Calculated properties

formula; space group; case; functional; result
LiH3NBr; P2_1, monoclinic; -; DFT-PBEsol; m_h* (harmonic average over directions) 1.393 m₀
ZrSeTe; P2_1/m, monoclinic; external pressure of 4 GPa; r2SCAN+D3(BJ); cell volume per atom 26 Å³ per atom